Simulation summary

Co-doped Σ13 (510)[001] symmetric tilt GB in fcc Cu, substitutional solute on the Cu site, 3.07 atoms nm⁻² by DFT-LDA -> magnetic moment of the Co solute 1.56 μB